Simulation summary

Calculations on the gas-phase dissociation MoCp2Me⁺ → MoCp2 + CH3⁺ with ωB97M-V//ωB97X-D3(BJ) (remark: not checked against measurements; a ground state's spin is unsure) yield a D(0 K) of 5.68 eV. With LAK + Landauer transport, we obtain for the C49 ZrSi2(001) / 4 atomic planes of hcp Ru(0001) / C49 ZrSi2(001) junction (written from the bottom layer up, lattice-matched with 4:17:4 surface cells, strains up to 2.5%, close-packed rows misoriented by 10° at the lower interface and 10° at the upper) (remark: the same calculation in r2SCAN missed its lab check on sharp joins of pure metals; an idealized interface; may not be converged) an areal resistance of 5.48 fΩ m², an average electron reflection coefficient of 66.8 % and a G/A (Landauer) of 0.1219 ×10¹⁵ S/m². With LAK on r2SCAN geometries, we obtain for an O atom (bonded to 2 In and 1 Ga; 2.96 Å from the defect) at interstitial H (charge -1; as a hydroxyl; nearest metals Ga at 2.4 Å, Ga at 2.5 Å, Ga at 2.7 Å, In at 2.8 Å and Ga at 2.9 Å) in amorphous InGaZnO4 (remark: such values missed their lab check; a learned potential made the glass; it may ionize in a larger cell; metals trap two of the electrons, and in HSE06 such forms are almost never as stable as charge +1) a ¹⁷O quadrupole coupling C_Q (eQV_zz/h) of 4.93 MHz. Calculations on a substitutional magnesium impurity at the tantalum site (Mg_Ta) in TaSi2 [P6222] with optB86b-vdW on r2SCAN geometries (remark: not checked against measurements) yield a Mg impurity formation energy, referenced to bulk Mg and bulk Ta of 2.49 eV. With r2SCAN molecular dynamics, we obtain for the Ge knock-on in Ge [Fd-3m] (individual trajectory, 144-atom cell, T = 0 K, struck atom bound to 4 Ge atoms and given 11.9 eV of kinetic energy, directed about 3° from [111] and 3° from the direction of a bonding partner, Ge atom 2.5 Å forward along the recoil axis at a lateral offset of 0.1 Å) a potential energy increase ΔU with respect to the ideal lattice after 7.06 fs of 1.28 eV, a potential energy increase ΔU with respect to the ideal lattice after 9.18 fs of 2.31 eV, a potential energy increase ΔU with respect to the ideal lattice after 13.87 fs of 5.40 eV, a potential energy increase ΔU with respect to the ideal lattice after 20.29 fs of 6.92 eV, a potential energy increase ΔU with respect to the ideal lattice after 26.59 fs of 4.11 eV and a potential energy increase ΔU with respect to the ideal lattice after 41.08 fs of 2.82 eV. Calculations on Pca2_1 Hf0.5Zr0.5O2:Al with 6.25% Al on the cation sublattice and 1.56% compensating plus 3.12% uncompensated V_O on the O sublattice (fully relaxed (zero stress), one Hf15Zr15Al2O61 SQS realization, single ferroelectric domain, Voigt axes 1 ∥ long lattice vector and 3 ∥ P counted from fluorite) with DFT-PBEsol (remark: not checked against measurements) yield a thin-film piezoelectric coefficient d33,f along c, substrate-clamped of -3.83 pm/V. With HSE06 ΔSCF on r2SCAN+rVV10 geometries, we obtain for a C atom (bonded to 3 H and N; one of 2 alike) of intact adsorbed SiMe3(NMe2) on unpassivated silicon (100) in the p(2×2) tilted-dimer structure (areal coverage of 0.85 per square nanometer) (remark: not checked against measurements) a shift in carbon 1s binding energy from its value for C bonded to 3 H and one N in N,N-dimethyltrimethylsilylamine vapour of -0.05 eV. With rev-vdW-DF2, we obtain for CH3O adsorbed on Si-terminated NbSi2(10-12) (remark: this method missed its lab check) a formation energy relative to CH4(g), H2O(g) and H2(g) of -0.29 eV.